r2SCAN+rVV10 gives monoclinic (P21/c) Hf0.5Zr0.5O2 with Y on 12.5% of the cation sites and compensating vacancies on 3.12% of the O sites (clamped to the polar phase's (001) plane at +2% biaxial strain, in its own lowest orientation, one quasi-random Hf14Zr14Y4O62 cell) a mean Y charge state from Bader partitioning, positive for electron loss of 2.24 e, a mean Hf charge state from Bader partitioning, positive for electron loss of 2.71 e, a mean Zr charge state from Bader partitioning, positive for electron loss of 2.68 e and a mean O charge state from Bader partitioning, positive for electron loss of -1.36 e. r2SCAN+rVV10 predicts that monoclinic (P21/c) ZrO2 with Y on 12.5% of the cation sites and Ta on 12.5% of the cation sites (stress-free, one quasi-random Zr24Y4Ta4O64 cell) has a mean Y charge state from Bader partitioning, positive for electron loss of 2.23 e, a mean Zr charge state from Bader partitioning, positive for electron loss of 2.68 e, a mean Ta charge state from Bader partitioning, positive for electron loss of 3.03 e and a mean O charge state from Bader partitioning, positive for electron loss of -1.33 e. r2SCAN+rVV10 gives the tetragonal P42/nmc phase of Hf0.5Zr0.5O2 with Y on 6.25% of the cation sublattice, 1.56% of O sites vacant for charge compensation and a further 3.12% vacant without compensation (σ = 0, single SQS configuration, Hf15Zr15Y2O61) a mean Y charge state from Bader partitioning, positive for electron loss of 2.26 e, a mean Hf charge state from Bader partitioning, positive for electron loss of 2.66 e, a mean Zr charge state from Bader partitioning, positive for electron loss of 2.61 e and a mean O charge state from Bader partitioning, positive for electron loss of -1.37 e. r2SCAN+rVV10 gives Y–Ti co-doped polar o-phase Hf0.5Zr0.5O2 (Pca2_1) with Y on 6.25% and Ti on 3.12% of cation sites, compensated by vacancies on 1.56% of O sites (σ = 0, single SQS configuration, Zr15Hf14Y2TiO63) a mean Y charge state from Bader partitioning, positive for electron loss of 2.25 e, a mean Hf charge state from Bader partitioning, positive for electron loss of 2.73 e, a mean Zr charge state from Bader partitioning, positive for electron loss of 2.69 e, a mean Ti charge state from Bader partitioning, positive for electron loss of 2.32 e and a mean O charge state from Bader partitioning, positive for electron loss of -1.35 e. r2SCAN+rVV10 predicts that yttrium and tantalum co-doped tetragonal-phase Hf0.5Zr0.5O2 (P42/nmc), at 3.12% and 3.12% of cation sites, respectively (σ = 0, single SQS configuration, Hf15Zr15YTaO64) has a mean Y charge state from Bader partitioning, positive for electron loss of 2.26 e, a mean Hf charge state from Bader partitioning, positive for electron loss of 2.74 e, a mean Zr charge state from Bader partitioning, positive for electron loss of 2.70 e, a mean Ta charge state from Bader partitioning, positive for electron loss of 3.00 e and a mean O charge state from Bader partitioning, positive for electron loss of -1.36 e. r2SCAN+rVV10 predicts that the monoclinic P21/c phase of ZrO2 with 3.12% of the O atoms removed for charge compensation and 12.5% of the cations replaced by Y, layer by layer, in adjacent cation planes normal to the b axis of the ferroelectric phase (Zr28Y4O62 cell at its equilibrium lattice parameters) has a mean Y charge state from Bader partitioning, positive for electron loss of 2.22 e, a mean Zr charge state from Bader partitioning, positive for electron loss of 2.67 e and a mean O charge state from Bader partitioning, positive for electron loss of -1.35 e. r2SCAN+rVV10 gives Y-substituted Pbca Hf0.5Zr0.5O2 (antipolar orthorhombic), Y/(all cations) = 6.25%, compensating O vacancy site fraction = 1.56% (coherent with the (001) plane of the polar phase at -1% biaxial strain, in its own most stable orientation, one SQS supercell (Hf15Zr15Y2O63)) a mean Y charge state from Bader partitioning, positive for electron loss of 2.23 e, a mean Hf charge state from Bader partitioning, positive for electron loss of 2.73 e, a mean Zr charge state from Bader partitioning, positive for electron loss of 2.69 e and a mean O charge state from Bader partitioning, positive for electron loss of -1.36 e. r2SCAN+rVV10 predicts that Y-doped monoclinic ZrO2 (P21/c) with Y on 6.25% of cation sites and charge-compensating vacancies on 1.56% of O sites (coherent with the (111) plane of the polar phase at +2% biaxial strain, in its own most stable orientation, one SQS supercell (Zr30Y2O63)) has a mean Y charge state from Bader partitioning, positive for electron loss of 2.24 e, a mean Zr charge state from Bader partitioning, positive for electron loss of 2.67 e and a mean O charge state from Bader partitioning, positive for electron loss of -1.34 e. r2SCAN+rVV10 predicts that P42/nmc ZrO2 containing 3.12 cation% Y, 3.12 cation% Sc and compensating vacancies on 1.56% of O sites (σ = 0, single SQS configuration, Zr30YScO63) has a mean Y charge state from Bader partitioning, positive for electron loss of 2.26 e, a mean Zr charge state from Bader partitioning, positive for electron loss of 2.69 e, a mean Sc charge state from Bader partitioning, positive for electron loss of 2.12 e and a mean O charge state from Bader partitioning, positive for electron loss of -1.35 e. r2SCAN+rVV10 predicts that yttrium and tantalum co-doped tetragonal-phase Hf0.5Zr0.5O2 (P42/nmc), at 6.25% and 6.25% of cation sites, respectively (coherent with the (001) plane of the polar phase at 0% biaxial strain, in its own most stable orientation, one SQS supercell (Hf14Zr14Y2Ta2O64)) has a mean Y charge state from Bader partitioning, positive for electron loss of 2.26 e, a mean Hf charge state from Bader partitioning, positive for electron loss of 2.73 e, a mean Zr charge state from Bader partitioning, positive for electron loss of 2.70 e, a mean Ta charge state from Bader partitioning, positive for electron loss of 3.01 e and a mean O charge state from Bader partitioning, positive for electron loss of -1.35 e. r2SCAN+rVV10 gives Y-doped, O-deficient tetragonal HfO2 (P42/nmc) with Y on 6.25% of cation sites and compensating vacancies on 1.56% of O sites (coherent with the (001) plane of the polar phase at +1% biaxial strain, in its own most stable orientation, one SQS supercell (Hf30Y2O63)) (remark: the tetragonal cell is distorted, and is tetragonal only on average) a mean Y charge state from Bader partitioning, positive for electron loss of 2.26 e, a mean Hf charge state from Bader partitioning, positive for electron loss of 2.73 e and a mean O charge state from Bader partitioning, positive for electron loss of -1.37 e. r2SCAN+rVV10 predicts that yttrium and phosphorus co-doped tetragonal-phase Hf0.5Zr0.5O2 (P42/nmc), at 9.38% and 9.38% of cation sites, respectively (σ = 0, single SQS configuration, Hf13Zr13Y3P3O64) (remark: the tetragonal cell is distorted, and is tetragonal only on average) has a mean Y charge state from Bader partitioning, positive for electron loss of 2.27 e, a mean Hf charge state from Bader partitioning, positive for electron loss of 2.73 e, a mean Zr charge state from Bader partitioning, positive for electron loss of 2.69 e, a mean P charge state from Bader partitioning, positive for electron loss of 3.87 e and a mean O charge state from Bader partitioning, positive for electron loss of -1.39 e.